HSE06 on r2SCAN geometries run on silicon [Fd-3m, no. 227], W on Si's site at the 90° Shockley partial, Burgers vector 1/6⟨112⟩, line along ⟨110⟩, glide plane (111), core structure: glide set, with the single-period reconstruction, one defect per 15.4 Å of line (remark: not checked against measurements) finished: lowest-formation-energy charge state in the dislocation core, EF at midgap = 0.00 e, equilibrium charge state q in the bulk for EF = E_VBM + Eg/2 = 0.00 e, charge transition level ε(+1/0) at the dislocation core, relative to the bulk VBM = 0.18 eV, charge transition level ε(0/-1) at the dislocation core, relative to the bulk VBM = 0.63 eV, charge transition level ε(0/-1) in the bulk, relative to the VBM = 1.11 eV